Simulation summary

In2AgAu5O4 (#6) was studied in PBE, where its ρ equals 9.549 g/cm^3, its average nearest-neighbor distance equals 2.100 Å, its unit cell dimension a equals 5.159 Å, its lattice constant b equals 7.538 Å, its cell length c equals 6.200 Å and its conventional unit-cell parameter β equals 91.04 °.
Within BLYP, Pd(Co) in fluorite-type cobalt disilicide (1 in 8) (remark: doubtful: it includes the strain energy of another functional's geometry) is found to have an energy of substitution of 0.76 eV.